- Zn2SnO4 (space group Cmmm, no. 65), self-localized electron: r2SCAN (remark: no self-trapped carrier was found) trapping energy 0.00 eV